According to r2SCAN+rVV10, MgSb2Te4 in C2/m, monoclinic has a B/G of 1.89, a longitudinal acoustic velocity of 3.25 km s⁻¹, a S-wave velocity VS of 1.81 km s⁻¹, a mean sound speed of 2.01 km s⁻¹, a ΘD of 189 K and a minimum lattice thermal conductivity of 0.38 W/mK.
According to r2SCAN, titanium nickel nitride (Ti3Ni3N) in Fd-3m, cubic (remark: metallic, and in good metals electrons carry most of the heat) has a B/G of 1.95, a longitudinal acoustic velocity of 7.34 km s⁻¹, a S-wave velocity VS of 4.05 km s⁻¹, a mean sound speed of 4.51 km s⁻¹, a ΘD of 591 K and a minimum lattice thermal conductivity of 1.7 W/mK.